Computed values

rutile-type ZrO2 (P42/mnm, tetragonal); PBE; formation energy: -3.41 eV per atom [lab value: ZrO2 (monoclinic, P21/c): formation enthalpy -1094.8 kJ/mol (298 K)]
V2Al4O9 (Pbam, orthorhombic); r²SCAN; calculated band gap on the k-point mesh, which may exceed the true gap (0 if below 0.1 eV): 1.03 eV
Zr3Sn3N8 (R-3m, rhombohedral); HSE06@PBE; calculated E_g: 2.82 eV
AuAgSn3 (C2, monoclinic); r2SCAN+SOC (remark: doubtful: it includes the strain energy of another functional's geometry); formation energy: 0.04 eV per atom